Formula, System, Method, Remark, "Log10 of the equilibrium fractional coverage by the intact molecule, ignoring reactions (400 °C)"
amorphous SiO2 with 4.1 OH per nm², "WF6 adsorbed on a full inhibitor layer of acetic acid (bound by AcOH + OH* → C2H3O2* + H2O; 3.4 per nm²), 1.45 nm² cell, gas at 10 Pa", transition-state theory on HSE06-D3(BJ)//r2SCAN+rVV10, not checked against measurements; one patch of a glass that a learned potential made; the slab has a lower form; with estimated vibrations, -9.1